Relaxed structures from a DFT study of interstitial Zn at the As core of the Lomer edge dislocation in GaAs (F-43m)

They can include metastable forms and reference structures, such as a clean host or a free molecule. Learned potentials proposed many of the starting structures, and made any amorphous part.

The defect in the dipole's cell (As280Ga280Zn, charge +2), relaxed in r2SCAN:
561
Lattice="19.9079 -20.1493 -2.0116 19.9108 20.1493 1.9971 0 0 16.0337" pbc="T T T"
Ga 19.96 -17.996 -0.003
As 22.049 -16.564 -0.007
As 18.081 -16.507 -0.006
Ga 24.42 -12.29 -0.007
Ga 20.434 -12.249 -0.007
Ga 16.541 -12.138 -0.005
Ga 12.629 -11.975 -0.004
As 26.503 -10.894 -0.003
As 18.528 -10.754 -0.006
As 22.447 -10.815 -0.008
As 10.614 -10.672 -0.003
As 14.635 -10.677 -0.005
Ga 8.636 -6.676 -0.003
Ga 12.596 -6.674 -0.005
Ga 16.492 -6.565 -0.006
Ga 20.356 -6.479 -0.007
Ga 24.356 -6.476 -0.006
Ga 28.439 -6.379 0.003
Ga 32.58 -6.364 0
As 10.614 -5.36 -0.004
As 6.731 -5.224 -0.003
As 14.501 -5.224 -0.005
As 18.348 -5.038 -0.007
As 22.306 -5.029 -0.007
As 26.336 -4.978 -0.004
As 34.701 -4.973 0
As 30.508 -4.855 0.003
Ga 9.401 -1.238 -0.003
Ga 11.834 -1.239 -0.003
Ga 5.561 -0.823 0
Ga 15.674 -0.824 -0.006
Ga 1.556 -0.74 0.004
Ga 19.683 -0.744 -0.006
Ga 23.712 -0.697 -0.004
Ga 37.357 -0.681 0.005
Ga 27.786 -0.599 0.013
Ga 33.277 -0.569 0.069
As 19.566 -19.402 1.997
Ga 18.293 -15.088 1.997
Ga 22.257 -15.14 1.997
As 20.329 -13.672 1.997
As 24.344 -13.74 1.997
As 16.475 -13.518 1.998
Ga 18.524 -9.36 1.998
Ga 22.443 -9.37 1.996
Ga 26.486 -9.398 1.997
Ga 30.519 -9.401 1.994
Ga 10.615 -9.33 2
Ga 14.623 -9.331 1.999
As 8.607 -8.016 2.001
As 12.622 -8.014 1.999
As 16.574 -7.933 1.998
As 20.464 -7.901 1.997
As 24.454 -7.933 1.996
As 28.502 -7.878 1.998
Ga 10.616 -4.029 2
Ga 6.85 -3.865 2.002
Ga 14.384 -3.865 2
Ga 18.153 -3.627 1.997
Ga 22.117 -3.598 1.997
Ga 26.198 -3.518 1.999
Ga 34.854 -3.51 2.004
Ga 30.493 -3.345 2.002
As 8.792 -2.51 2
As 12.439 -2.512 2.001
As 5.127 -2.214 2.003
As 16.107 -2.214 1.998
As 20.041 -2.149 1.997
As 24.046 -2.118 1.997
As 37.009 -2.114 1.995
As 28.202 -2.02 1.997
As 32.833 -2.034 2.003
Ga 8.184 1.908 2.003
Ga 13.05 1.907 1.999
Ga 4.058 2.098 2.005
Ga 17.177 2.096 1.997
Ga 21.187 2.145 1.997
Ga 25.121 2.213 2.001
Ga 35.933 2.223 2.002
Ga 28.791 2.683 1.996
Ga 32.261 2.681 1.994
As 10.616 3.104 2.002
As 6.241 3.466 2.003
As 14.992 3.466 2
As 19.095 3.582 1.998
As 23.062 3.638 1.998
As 26.768 3.932 1.994
As 34.281 3.934 1.991
As 30.526 4.275 1.991
Ga 8.593 7.709 2.002
Ga 12.633 7.709 2.002
Ga 16.717 7.858 2
Ga 20.71 7.895 1.998
Ga 24.6 8.006 1.996
Ga 28.512 8.172 1.996
As 10.614 9.237 2.007
As 14.632 9.259 2.007
As 18.693 9.33 2.004
As 22.613 9.393 1.997
As 26.505 9.47 1.996
Ga 24.652 13.583 1.996
Ga 16.786 13.685 2.009
Ga 20.79 13.668 2
As 18.838 15.122 2.004
As 22.794 15.111 1.998
Ga 19.96 -17.996 3.997
As 22.049 -16.565 3.999
As 18.082 -16.507 4
Ga 24.424 -12.286 3.999
Ga 20.435 -12.248 4
Ga 16.541 -12.138 4.001
Ga 12.629 -11.975 4.002
As 26.506 -10.887 3.998
As 18.528 -10.754 4.001
As 22.448 -10.814 3.999
As 10.614 -10.672 4.004
As 14.635 -10.677 4.002
Ga 8.635 -6.675 4.005
Ga 12.596 -6.674 4.003
Ga 16.493 -6.565 4.003
Ga 20.358 -6.478 4
Ga 24.363 -6.472 3.999
Ga 28.454 -6.375 3.998
Ga 32.582 -6.365 3.997
As 10.615 -5.36 4.005
As 6.73 -5.224 4.005
As 14.501 -5.224 4.003
As 18.35 -5.038 4.001
As 22.309 -5.029 4
As 26.344 -4.977 3.998
As 34.703 -4.975 3.997
As 30.517 -4.848 3.998
Ga 9.401 -1.238 4.004
Ga 11.833 -1.239 4.005
Ga 5.56 -0.823 4.007
Ga 15.675 -0.824 4.002
Ga 1.553 -0.74 4.008
Ga 19.684 -0.744 4.001
Ga 23.716 -0.696 4
Ga 37.342 -0.688 3.995
Ga 27.802 -0.61 3.998
Ga 33.249 -0.602 3.996
As 7.752 0.529 4.007
As 13.481 0.529 4.003
As 3.684 0.694 4.008
As 17.551 0.693 4.001
As 21.579 0.744 4
As 25.612 0.818 4
As 35.442 0.821 3.995
As 29.279 1.341 3.998
As 31.767 1.343 3.996
Ga 10.615 4.629 4.005
Ga 6.4 4.908 4.007
Ga 14.832 4.907 4.004
Ga 18.885 5.005 4.002
Ga 22.85 5.055 4.001
Ga 26.68 5.306 3.999
Ga 34.371 5.31 3.996
Ga 30.529 5.575 3.997
As 8.58 6.211 4.007
As 12.651 6.211 4.006
As 16.795 6.41 4.005
As 20.813 6.475 4.003
As 24.666 6.629 3.999
As 28.519 6.833 3.998
As 32.534 6.838 3.996
Ga 14.646 10.758 4.005
Ga 18.697 10.78 4.003
Ga 22.619 10.786 4
Ga 26.518 10.816 3.999
As 16.683 12.22 4.005
As 20.677 12.248 4.003
As 24.567 12.216 4
As 12.629 12.281 4.007
Ga 22.993 16.523 4.002
Ga 19.031 16.557 4.008
As 21.105 18.003 4.002
As 19.573 -19.397 6.002
Ga 18.293 -15.086 6.002
Ga 22.256 -15.141 6.003
As 20.329 -13.671 6.003
As 24.344 -13.74 6.001
As 16.476 -13.516 6.005
Ga 18.523 -9.361 6.005
Ga 22.443 -9.37 6.003
Ga 26.486 -9.398 6
Ga 30.519 -9.401 6
Ga 10.615 -9.331 6.008
Ga 14.623 -9.332 6.007
As 8.607 -8.016 6.009
As 12.622 -8.015 6.007
As 16.574 -7.933 6.007
As 20.464 -7.901 6.004
As 24.454 -7.933 6.001
As 28.502 -7.878 5.997
Ga 10.615 -4.029 6.008
Ga 6.85 -3.865 6.009
Ga 14.384 -3.865 6.008
Ga 18.153 -3.627 6.005
Ga 22.117 -3.598 6.003
Ga 26.198 -3.518 5.997
Ga 34.853 -3.509 5.989
Ga 30.493 -3.345 5.993
As 8.792 -2.51 6.008
As 12.439 -2.512 6.009
As 5.127 -2.214 6.011
As 16.107 -2.214 6.006
As 20.041 -2.149 6.005
As 24.045 -2.118 6.002
As 37.009 -2.114 5.996
As 28.203 -2.02 5.999
As 32.833 -2.034 5.989
Ga 8.184 1.908 6.01
Ga 13.05 1.907 6.007
Ga 4.058 2.098 6.011
Ga 17.177 2.096 6.005
Ga 21.187 2.145 6.004
Ga 25.121 2.213 6
Ga 35.934 2.223 5.988
Ga 28.791 2.683 6
Ga 32.261 2.681 5.999
As 10.616 3.105 6.009
As 6.242 3.466 6.01
As 14.992 3.466 6.007
As 19.095 3.582 6.006
As 23.062 3.638 6.004
As 26.768 3.932 6.003
As 34.281 3.934 6.001
As 30.526 4.275 6.004
Ga 8.595 7.716 6.009
Ga 12.633 7.717 6.008
Ga 16.713 7.865 6.007
Ga 20.706 7.899 6.005
Ga 24.599 8.006 6.003
Ga 28.512 8.172 6
As 10.615 9.245 6.009
As 14.63 9.269 6.008
As 18.69 9.337 6.007
As 22.612 9.394 6.004
As 26.504 9.47 6.002
Ga 24.651 13.583 6.004
Ga 16.778 13.681 6.008
Ga 20.786 13.672 6.006
As 18.834 15.121 6.006
As 22.794 15.111 6.005
Ga 33.277 -0.57 7.923
Ga 19.96 -17.994 8.006
As 22.049 -16.564 8.007
As 18.084 -16.502 8.007
Ga 24.42 -12.291 8.005
Ga 20.434 -12.249 8.008
Ga 16.541 -12.138 8.01
Ga 12.629 -11.975 8.011
As 26.503 -10.894 7.999
As 18.528 -10.754 8.01
As 22.447 -10.815 8.006
As 10.614 -10.673 8.013
As 14.635 -10.677 8.011
Ga 8.636 -6.676 8.014
Ga 12.596 -6.674 8.012
Ga 16.492 -6.566 8.011
Ga 20.356 -6.479 8.008
Ga 24.356 -6.477 8.003
Ga 28.439 -6.379 7.992
Ga 32.58 -6.364 7.993
As 10.615 -5.36 8.013
As 6.731 -5.224 8.013
As 14.501 -5.224 8.012
As 18.348 -5.038 8.009
As 22.306 -5.03 8.007
As 26.336 -4.978 8
As 34.701 -4.973 7.993
As 30.508 -4.855 7.992
Ga 9.401 -1.238 8.012
Ga 11.833 -1.239 8.013
Ga 5.562 -0.823 8.014
Ga 15.674 -0.824 8.01
Ga 1.557 -0.741 8.012
Ga 19.683 -0.744 8.008
Ga 23.712 -0.697 8.003
Ga 37.357 -0.681 7.985
Ga 27.786 -0.599 7.984
As 7.753 0.53 8.014
As 13.481 0.529 8.011
As 3.685 0.694 8.016
As 17.55 0.693 8.009
As 21.578 0.744 8.008
As 25.604 0.823 8.004
As 35.459 0.83 8
As 29.276 1.341 8.006
As 31.764 1.345 8.015
Ga 10.615 4.628 8.012
Ga 6.4 4.907 8.014
Ga 14.832 4.906 8.01
Ga 18.885 5.005 8.009
Ga 22.85 5.054 8.007
Ga 26.679 5.308 8.005
Ga 34.372 5.315 8.001
Ga 30.524 5.585 8.002
As 8.58 6.211 8.011
As 12.651 6.211 8.01
As 16.795 6.41 8.009
As 20.813 6.475 8.008
As 24.664 6.63 8.007
As 28.514 6.839 8.004
As 32.534 6.84 8.004
Ga 14.647 10.758 8.011
Ga 18.698 10.78 8.01
Ga 22.619 10.786 8.008
Ga 26.519 10.814 8.007
As 16.684 12.22 8.01
As 20.678 12.248 8.008
As 24.568 12.215 8.007
As 12.629 12.281 8.01
Ga 22.993 16.523 8.008
Ga 19.031 16.557 8.005
As 21.105 18.003 8.008
As 19.577 -19.394 10.014
Ga 18.293 -15.087 10.014
Ga 22.256 -15.142 10.013
As 20.329 -13.671 10.013
As 24.343 -13.741 10.011
As 16.477 -13.515 10.015
Ga 18.522 -9.362 10.014
Ga 22.438 -9.374 10.011
Ga 26.469 -9.419 10.005
Ga 10.615 -9.331 10.017
Ga 14.623 -9.332 10.015
As 8.607 -8.017 10.018
As 12.622 -8.015 10.016
As 16.573 -7.933 10.015
As 20.462 -7.901 10.012
As 24.45 -7.936 10.008
As 28.495 -7.901 9.983
Ga 10.615 -4.03 10.017
Ga 6.851 -3.866 10.017
Ga 14.383 -3.865 10.016
Ga 18.151 -3.628 10.013
Ga 22.11 -3.6 10.01
Ga 26.174 -3.526 9.998
Ga 34.926 -3.488 9.955
Ga 30.362 -3.34 9.959
As 8.793 -2.51 10.017
As 12.439 -2.512 10.017
As 5.129 -2.213 10.019
As 16.106 -2.214 10.014
As 20.038 -2.149 10.013
As 24.036 -2.116 10.011
As 37.045 -2.09 10.004
As 28.151 -1.993 10.005
As 32.826 -1.992 10.021
Ga 8.184 1.908 10.018
Ga 13.05 1.907 10.015
Ga 4.058 2.098 10.019
Ga 17.177 2.095 10.013
Ga 21.187 2.145 10.012
Ga 25.12 2.215 10.009
Ga 35.937 2.234 10.003
Ga 28.788 2.687 10.006
Ga 32.259 2.701 10.007
As 10.616 3.104 10.016
As 6.241 3.466 10.018
As 14.992 3.465 10.014
As 19.095 3.582 10.013
As 23.061 3.638 10.012
As 26.766 3.935 10.01
As 34.283 3.942 10.007
As 30.519 4.285 10.006
Ga 8.593 7.709 10.016
Ga 12.633 7.709 10.015
Ga 16.717 7.858 10.014
Ga 20.71 7.894 10.012
Ga 24.6 8.006 10.011
Ga 28.512 8.172 10.01
As 10.614 9.237 10.01
As 14.632 9.259 10.009
As 18.694 9.33 10.01
As 22.613 9.393 10.012
As 26.504 9.47 10.011
Ga 24.652 13.582 10.011
Ga 16.786 13.685 10.006
Ga 20.79 13.668 10.011
As 18.839 15.122 10.009
As 22.795 15.111 10.012
Ga 19.96 -17.994 12.022
As 22.049 -16.564 12.018
As 18.084 -16.502 12.02
Ga 20.433 -12.25 12.018
Ga 24.419 -12.292 12.016
Ga 16.541 -12.138 12.02
Ga 12.629 -11.975 12.021
As 26.502 -10.894 12.015
As 18.528 -10.754 12.019
As 22.446 -10.815 12.016
As 10.614 -10.673 12.021
As 14.635 -10.677 12.02
Ga 8.636 -6.676 12.022
Ga 12.596 -6.674 12.02
Ga 16.492 -6.566 12.019
Ga 20.354 -6.481 12.017
Ga 24.345 -6.487 12.015
Ga 28.317 -6.502 12.014
Ga 32.606 -6.506 12.014
As 10.615 -5.36 12.021
As 6.731 -5.224 12.022
As 14.501 -5.224 12.02
As 18.348 -5.038 12.018
As 22.304 -5.028 12.017
As 26.323 -4.973 12.015
As 34.777 -4.978 12.014
As 30.46 -4.834 12.015
Zn 32.666 -3.623 12.013
Ga 9.4 -1.238 12.021
Ga 11.834 -1.239 12.021
Ga 5.562 -0.824 12.024
Ga 15.674 -0.824 12.019
Ga 1.559 -0.741 12.025
Ga 19.682 -0.745 12.018
Ga 23.71 -0.697 12.016
Ga 37.362 -0.671 12.012
Ga 27.782 -0.587 12.015
Ga 33.278 -0.52 12.013
As 7.752 0.53 12.023
As 13.481 0.529 12.019
As 3.686 0.695 12.025
As 17.55 0.693 12.017
As 21.577 0.744 12.017
As 25.6 0.826 12.017
As 35.472 0.845 12.011
As 29.273 1.352 12.015
As 31.758 1.376 12.013
Ga 10.614 4.625 12.021
Ga 6.398 4.906 12.023
Ga 14.833 4.904 12.019
Ga 18.887 5.003 12.018
Ga 22.851 5.053 12.017
Ga 26.679 5.308 12.015
Ga 34.372 5.316 12.013
Ga 30.524 5.583 12.014
As 8.579 6.208 12.02
As 12.651 6.208 12.019
As 16.796 6.407 12.018
As 20.813 6.474 12.017
As 24.665 6.629 12.016
As 28.515 6.838 12.015
As 32.533 6.84 12.013
Ga 10.604 10.718 12.021
Ga 14.653 10.728 12.019
Ga 18.71 10.765 12.015
Ga 22.622 10.783 12.016
Ga 26.519 10.814 12.016
As 16.687 12.203 11.998
As 20.68 12.246 12.016
As 24.568 12.215 12.016
As 12.629 12.254 11.985
Ga 22.997 16.521 12.015
Ga 19.045 16.551 12.006
As 21.111 18.004 12.017
As 19.573 -19.397 14.026
Ga 18.293 -15.087 14.026
Ga 22.256 -15.141 14.023
As 20.329 -13.671 14.023
As 24.343 -13.74 14.022
As 16.476 -13.516 14.025
Ga 18.522 -9.362 14.023
Ga 22.439 -9.374 14.021
Ga 26.47 -9.418 14.025
Ga 10.615 -9.331 14.026
Ga 14.622 -9.332 14.024
As 8.607 -8.016 14.027
As 12.622 -8.015 14.024
As 16.573 -7.933 14.024
As 20.462 -7.901 14.022
As 24.45 -7.936 14.023
As 28.496 -7.901 14.046
Ga 10.615 -4.029 14.025
Ga 6.851 -3.866 14.027
Ga 14.383 -3.865 14.025
Ga 18.151 -3.628 14.022
Ga 22.11 -3.6 14.023
Ga 26.174 -3.526 14.031
As 8.793 -2.509 14.025
As 12.439 -2.512 14.026
As 5.128 -2.213 14.028
As 16.105 -2.214 14.023
As 20.038 -2.149 14.022
As 24.036 -2.116 14.021
As 37.044 -2.09 14.02
As 28.151 -1.993 14.025
As 32.825 -1.993 14.005
Ga 8.184 1.908 14.028
Ga 13.05 1.906 14.024
Ga 4.058 2.097 14.03
Ga 17.178 2.095 14.022
Ga 21.187 2.145 14.022
Ga 25.12 2.215 14.025
Ga 35.937 2.234 14.019
Ga 28.788 2.687 14.023
Ga 32.259 2.701 14.019
As 10.615 3.104 14.026
As 6.241 3.466 14.027
As 14.992 3.465 14.024
As 19.095 3.582 14.023
As 23.061 3.638 14.023
As 26.766 3.935 14.021
As 34.283 3.942 14.018
As 30.519 4.285 14.022
Ga 8.588 7.704 14.026
Ga 12.633 7.701 14.025
Ga 16.72 7.854 14.024
Ga 20.711 7.894 14.022
Ga 24.601 8.006 14.02
Ga 28.512 8.172 14.02
As 10.613 9.229 14.026
As 14.632 9.253 14.025
As 18.694 9.331 14.023
As 22.613 9.393 14.021
As 26.504 9.47 14.02
Ga 16.893 13.584 14.024
Ga 24.653 13.581 14.02
Ga 20.799 13.662 14.023
As 18.85 15.129 14.023
As 22.797 15.112 14.022
Ga 34.925 -3.488 14.072
Ga 30.361 -3.341 14.07
As 7.752 0.53 16.032
As 13.481 0.529 16.028
As 3.685 0.695 16.034
As 17.55 0.694 16.027
As 21.578 0.744 16.026
As 25.604 0.823 16.029
As 35.459 0.83 16.022
As 29.276 1.342 16.023
As 31.764 1.345 16.011
Ga 10.614 4.625 16.03
Ga 6.398 4.906 16.032
Ga 14.833 4.904 16.029
Ga 18.887 5.003 16.027
Ga 22.851 5.054 16.027
Ga 26.679 5.308 16.026
Ga 34.372 5.315 16.025
Ga 30.524 5.585 16.026
As 8.579 6.208 16.032
As 12.651 6.208 16.031
As 16.796 6.408 16.029
As 20.813 6.474 16.027
As 24.664 6.63 16.025
As 28.514 6.839 16.025
As 32.534 6.84 16.023
Ga 10.604 10.718 16.03
Ga 14.654 10.728 16.031
Ga 18.71 10.765 16.032
Ga 22.622 10.783 16.026
Ga 26.52 10.814 16.025
As 16.687 12.203 16.05
As 20.68 12.246 16.029
As 24.568 12.215 16.025
Ga 22.997 16.522 16.028
Ga 19.044 16.551 16.041
As 21.11 18.004 16.027
As 12.63 12.254 16.066
